| crystal | system | functional | remark | result |
|---|---|---|---|---|
| Mn at the Σ13 (510)[001] symmetric tilt grain boundary in fcc Cu | one solute atom per 0.98 nm² | RPBE | only its sign in r2SCAN was checked against measurements | change in Griffith work of interfacial separation per solute atom (Rice-Wang, negative if embrittling), solute at the energetically preferred site on either fracture surface 0.52 eV |
| Ru at the Σ13 (431)[-111] symmetric tilt grain boundary in bcc Mo | one solute atom per 1.01 nm² | DFT-PBEsol | only its sign in r2SCAN was checked against measurements | change in Griffith work of interfacial separation per solute atom (Rice-Wang, negative if embrittling), solute at the energetically preferred site on either fracture surface 0.06 eV |
| Cu at the (11-24)[1-100] symmetric tilt grain boundary in hcp Ru | one solute atom per 0.65 nm² | DFT (r2SCAN) | only its sign was checked against measurements; the host has moments that may be an artifact | change in Griffith work of interfacial separation per solute atom (Rice-Wang, negative if embrittling), solute at the energetically preferred site on either fracture surface -0.91 eV; change in work of separation per unit area (solute at its most stable site on either fracture surface) -0.23 J/m2 |
| B interstitial at the Σ5 (210)[001] symmetric tilt grain boundary in CsCl-type RuAl | 1 solute atom per 1.19 nm² | DFT-PBEsol | not checked against measurements | Rice-Wang embrittlement energy per solute atom, signed negative for embrittlers and positive for cohesion enhancers, solute not redistributed after cleavage -0.18 eV |
| Sn_Al at the Σ3 (112)[1-10] STGB in CsCl-type NiAl | 1 solute atom per 0.80 nm² | DFT-PBEsol | not checked against measurements | change in Griffith work of interfacial separation per solute atom (Rice-Wang, negative if embrittling), solute at the energetically preferred site on either fracture surface -1.57 eV |